Simulation summary

monoclinic HfO2 (P21/c), interstitial Cu, charge -1; r2SCAN meta-GGA (remark: such values missed their lab check); initial-state O 1s binding-energy shift from the perfect crystal (one atom 2.9 Å from the defect's centre): -0.50 eV; initial-state O 1s binding-energy shift from the perfect crystal (one atom 3.0 Å from the defect's centre): -0.14 eV; initial-state O 1s binding-energy shift from the perfect crystal (one atom 3.2 Å from the defect's centre): -0.12 eV; initial-state O 1s binding-energy shift from the perfect crystal (one atom 4.3 Å from the defect's centre): -0.44 eV